* SnCo (space group Pm-3m): LDA+SOC magnetization M 0.26 μB/atom